Simulation summary

r²SCAN-D4//PBE0-D3(BJ) predicts that the gas-phase reaction Si(NMe2)(OMe)3 → Si(NMe2)(OMe)2 + OMe (remark: not checked against measurements) has a bond dissociation enthalpy (BDE) at 298 K of 472.9 kJ mol⁻¹. ωB97M-V//ωB97X-D3(BJ) gives gaseous TeCl2 (name: tellurium dichloride) an adiabatic electron affinity Eea of 2.68 eV. DFT (PBEsol) gives the band of the bend of SiH bonded to three Si (2 modes per cell) at the reacting site after the step GeH4(g) → GeH3* + H* (at two neighbouring top atoms (bare Si and bare Si)) on Si(111) covered with hydrogen except at the reacting site (1.2 nm² cell) (remark: not checked against measurements; the product may have lower forms; rough, from few k-points) an in-plane infrared intensity Ix + Iy per cell of 640 km/mol. DD-PBE0 on r²SCAN geometries predicts that an interstitial Bi atom in organosilicate glass (SiCOH) with 25% CH₂ bridges (mean over cells' lowest sites) (remark: not checked against measurements; the glass is a bond-switching model) has a (3+/2+) defect level above the top of the valence band of 1.14 eV, a (2+/+) defect level above the top of the valence band of 2.28 eV, a (+/0) defect level above the top of the valence band of 3.73 eV and an acceptor ionization energy (0/-) of 6.34 eV. r²SCAN + a Boltzmann size-effect model predicts that L10 TiGa (space group #123) ((111) top surface, current along [1-10], single crystal with fully diffuse surfaces) (remark: not checked against measurements; its bulk resistivity comes from a calculation that missed its lab check) has a ρ_film (5 nm, 295 K) of 24.4 μΩ·cm, a ρ_film (10 nm, 295 K) of 18.0 μΩ·cm and a ρ_film (20 nm, 295 K) of 14.8 μΩ·cm. r²SCAN+rVV10 gives an individual Ru atom on the (100) surface of Pt a place-exchange energy with a surface atom of 0.028 eV. HSE06 on r²SCAN geometries gives an O atom (bonded to 4 In; 3.06 Å from the defect) at an O vacancy holding two H (charge +2; as one H on metal and a hydroxyl; the missing O was bonded to 3 In; nearest metals In at 2.0 Å, In at 2.3 Å, In at 2.6 Å, In at 2.9 Å and In at 3.3 Å) in amorphous In-Ga-Zn oxide (In:Ga:Zn = 5:1:6) (remark: such values missed their lab check; a learned potential made the glass) a NQCC C_Q for ¹⁷O of -1.75 MHz. RPBE//r²SCAN+rVV10 predicts that the etch step (*O)2SiF2 + H2O(g) → (*O)SiF2(OH) + *OH (H2O breaking the Si-O back bond; once the site has reacted with 1 HF) on OH-covered amorphous SiO₂ (4.1 nm⁻²) (at a site where one Si atom starts bonded to F at 1.57, F at 1.58, O at 1.59, O at 1.61 Å, 1.45 nm² cell) (remark: not checked against measurements; one patch of a glass that a learned potential made; one site of one small amorphous model; the surface is metastable, as it has a lower form) has an adsorption energy of the unreacted molecule (negative = exothermic) of -0.33 eV, a reaction energy from the separated reactants to the product of 0.31 eV and a product energy relative to the isolated reactants, at the most favourable site found of -0.13 eV. LAK on r²SCAN geometries gives an O atom (bonded to 2 In, 1 Ga and 1 Zn; 3.28 Å from the defect) at interstitial H (charge -1; as a hydroxyl; nearest metals In at 2.3 Å, Zn at 2.5 Å, In at 2.6 Å, Zn at 2.8 Å and In at 2.9 Å) in a-InGaZnO (In:Ga:Zn = 4:2:3) (remark: such values missed their lab check; a learned potential made the glass; metals trap two of the electrons, and in HSE06 such forms are almost never as stable as charge +1; includes a lasting rearrangement of the glass; the sign means little, as η is near 1) a NQCC C_Q for ¹⁷O of -1.98 MHz. PBEsol on rescaled r²SCAN geometries predicts that interstitial O (Oᵢ) in cubic Ta (space group #229) (most stable site, O next to 6 Ta, O taken from O2 gas) (remark: the same calculation in r2SCAN missed its lab check on heats of solution) has an E_sol (no ZPE) of -3.80 eV and a ΔE_sol (with r2SCAN ZPE correction) of -3.77 eV. PBE0-D3(BJ)/SMD//B3LYP-D4 predicts that Si–N bond cleavage in the silicon nitride cluster model Si(NHSiH₃)₂(OH)-NHSiH₃ by two HF molecules in aqueous solution (3 further explicit waters, etchant at 1 mol/L, its parts already together, an alternative to the lowest path found, associative path) (remark: this method missed its lab check; the vibrations don't confirm a saddle; ωB97M-V's Si-N barriers are far below those from measured etch rates) has an activation free energy at 25 °C (largest rise from the reactants or any earlier minimum) of 53.2 kJ mol⁻¹. scalar-relativistic ωB97M-V gives a neutral Ni atom interacting with a neutral Sn atom in vacuum (lowest electronic state found, relative to the separate atoms) (remark: not checked against measurements) an interaction energy at a separation of 0.3 Å of 8729.9 eV, an interaction energy at a separation of 0.35 Å of 5874.7 eV, an interaction energy at a separation of 0.4 Å of 4096.6 eV, an interaction energy at a separation of 0.45 Å of 2954.7 eV, an interaction energy at a separation of 0.5 Å of 2117.4 eV and an interaction energy at a separation of 0.6 Å of 1121.4 eV. DFT (r2SCAN) gives cubic cobalt silicide CoSi₂ (space group #225) (fluorite-type structure, in biaxial tension in (100), equal strains in the plane, free along its normal) a change in volume when biaxially strained by 0.8% of 0.6 %, a change in volume when biaxially strained by 2% of 1.7 %, a change in volume when biaxially strained by 4% of 3.8 %, a change in volume when biaxially strained by 6% of 6.2 %, a change in volume when biaxially strained by 8% of 8.8 % and a change in volume when biaxially strained by 10% of 11.7 %. r²SCAN+rVV10//rev-vdW-DF2 predicts that triclinic ruthenium phosphide RuP₃ (space group #2) (remark: on a k-mesh that can miss the band edges) has a computed band gap Eg of 1.21 eV. DFT (r2SCAN) predicts that an O atom (neighbours Ga at 1.89 Å (which has 4 O), Zn at 1.96 Å (4 O), Zn at 1.99 Å (4 O), Zn at 2.00 Å (4 O)) in amorphous InGaZnO4 (defect-free, quenched sample 6) (remark: not checked against measurements; a learned potential made the glass) has a ΔEB(O 1s, initial state) with respect to the pristine-film O average of 0.78 eV. harmonic transition-state theory on r²SCAN+rVV10//rev-vdW-DF2 predicts that breakdown of COH already adsorbed on Al-terminated Al₃Ti(110) into OH* and adsorbed C (remark: the same calculation in rev-vdW-DF2 missed its lab check on barriers; a lower minimum than the products' lies just after the saddle) has a log10 of the reverse rate constant in s⁻¹ at 300 °C, per site at unit coverages of -3.0. rev-vdW-DF2 gives NH adlayer on Si-terminated TaSi₂(101̄2) (1.53 nm² cell) (remark: not checked against measurements; the surface itself rearranges; lies above a mixture of thinner and denser layers in rev-vdW-DF2) a mean formation energy per adsorbate at 7.9 per nm², against NH₃(g) and H₂(g) of -0.68 eV. HSE06 on r²SCAN+rVV10 geometries predicts that a free-standing (111) film of 3 cation layers cut from monoclinic (P21/c) HfO2 (bare) (remark: not checked against measurements; the k-mesh can miss a band edge) has an electron affinity (EA) based on the bulk conduction band edge, averaged over the top and bottom surfaces of 2.42 eV. DFT (r2SCAN) gives a Zn atom (bonded to 4 O; 3.17 Å from the defect) at an O vacancy (charge +2; the missing O was bonded to 2 In, 1 Ga and 1 Zn; nearest metals Zn at 2.0 Å, Ga at 2.4 Å, In at 2.4 Å, In at 2.4 Å and Zn at 3.2 Å) in amorphous In-Ga-Zn oxide (In:Ga:Zn = 2:1:2) (remark: not checked against measurements; a learned potential made the glass; includes a lasting rearrangement of the glass; without the cell's charged background, about 0.2 eV higher per unit of positive charge; with the core hole its sign may differ) a ΔEB(Zn 1s, initial state) with respect to the pristine-film Zn average of 0.23 eV and an initial-state contribution to the Zn 1s binding energy shift, referenced to the same atom with no defect present of 0.33 eV. PBE0-D3(BJ)//ωB97X-D3(BJ) predicts that the dissociative (e,2e) reaction of gas-phase HfCl₂Br leading to neutral HfCl₂ and the Br⁺ ion (remark: not checked against measurements) has a minimum energy thermochemically required for the reaction at 0 K of 16.32 eV. hybrid DFT (HSE06) gives free-standing InSe monolayer with O at the Se site (remark: a lower bound, as the guest's own compounds aren't counted; not checked against measurements) a neutral defect formation energy (In-rich, O from O₂ gas) of -1.96 eV and a neutral defect formation energy (Se-rich, O from O₂ gas) of -0.67 eV. HSE06-D3//r²SCAN+rVV10 gives atomic Br adsorbed on hydroxylated α-Al2O3(0001), with 15.3 bridging OH per nm² (coverage 0.73 per nm²) (remark: not checked against measurements) an Ead (negative values indicate attraction to the surface) of -0.88 eV and an adsorption energy relative to ½ Br₂ of 0.27 eV. ωB97M-V//ωB97X-D3(BJ) gives the gas-phase ion-pair formation e⁻ + AlHEt2 → AlHEt⁺ + C2H5⁻ + e⁻ (remark: not checked against measurements) a minimum energy thermochemically required for the reaction at 0 K of 9.95 eV. PBE0-D3(BJ) predicts that the gas-phase reaction Cr(CO)5(PF3) → Cr(CO)5 + PF3 has a reactant Cr-P distance to the leaving group of 2.204 Å, a sum of Wiberg-Mayer bond orders to the leaving ligand of 0.62, a relaxed force constant of the bond that breaks of 190 N/m, a net charge on the dissociating ligand in the undissociated reactant from Bader analysis of -0.05 e and a De to unrelaxed fragments of 187 kJ mol⁻¹. CCSD(T)//ωB97X-D3(BJ) predicts that the gas-phase DEA pathway from GeCl₂(OH) to the fragment anion OH⁻ and its neutral counterpart GeCl₂ (remark: not checked against measurements) has a minimum energy thermochemically required for the reaction at 0 K of 0.44 eV. scalar-relativistic CCSD(T) gives a neutral He atom interacting with a neutral Ir atom in vacuum (lowest electronic state found, head-on collision, by centre-of-mass energy) (remark: not checked against measurements) a distance of closest approach r0 at E = 300 eV of 0.4741 Å, a distance of closest approach r0 at E = 1000 eV of 0.3013 Å and a distance of closest approach r0 at E = 3000 eV of 0.1847 Å. PBEsol on r²SCAN geometries predicts that Cu on Ta's site in amorphous TaN (mean over sites) (remark: not checked against measurements; a learned potential made the glass; some hops differ from the host atom's; only 1 site gave a value; sites were chosen for an easy hop of the host's atom) has a dopant–vacancy pair binding energy, adjacent Ta vacancy, positive if attractive of 0.31 eV. transition-state theory on optB88-vdW//r²SCAN+rVV10 predicts that the reaction MoO2Cl* + H2 → MoHO2* + HCl on hydroxylated monoclinic ZrO2(-111), with 4.5 bridging OH per nm², carrying the product of O-H* + MoO2Cl2 → O-MoO2Cl* + HCl (1.33 nm² cell, gas at 10 Pa) (remark: not checked against measurements; the precursor's own reaction is doubtful) has an activation energy for reaction out of the adsorbed state from the Arrhenius equation at 250 °C of 1.72 eV, a log10[k(250 °C)/s⁻¹] for the adsorbed precursor state reacting of -4.9, a log10 of the backward rate constant (s⁻¹) at 250 °C of 10.6 and a log10 of the reaction probability at 250 °C of -18.1. RPBE//rev-vdW-DF2 predicts that the decomposition CH₃CH(CH₂)NCHCHNCH(CH₃)CH₃* → CH₃CH(CH₃)NCHCHNC(CH₂)CH₃* + H* over Ni-terminated δ-Ni₂Si(100), indexed with b < a < c (remark: not checked against measurements) has a ΔEr (each adsorbed species calculated separately) of 0.00 eV. ωB97M-V//ωB97X-D3(BJ) predicts that the gas-phase dissociation SbH2Et⁺ → SbH2⁺ + C2H5 (remark: not checked against measurements) has an energy of dissociation at 0 K of 2.37 eV. ωB97M-V/SMD//B3LYP-D4 with 12 explicit outer waters gives [Cr(NH₃)₃(H₂O)₃]³⁺ in aqueous solution (octahedral, quartet) a total IAO charge of the explicit outer hydration shell of 0.61 e. r²SCAN+rVV10//rev-vdW-DF2 predicts that the reaction 2 Al3Ta(s) + Ta(CH3O)5(g) → 5/3 Al2O3(s) + 2/3 Al4C3(s) + 3 TaC(s) + 15/2 H2(g) (remark: this method missed its lab check, putting depositions too far uphill) has a ZPE-uncorrected reaction energy (electronic energies only) of -14.69 eV, a Gibbs free energy change at 200 °C for gaseous reactants and products each at 1 bar of -18.92 eV, a Gibbs free energy change at 300 °C for gaseous reactants and products each at 1 bar of -19.45 eV and a Gibbs free energy change at 400 °C for gaseous reactants and products each at 1 bar of -19.99 eV.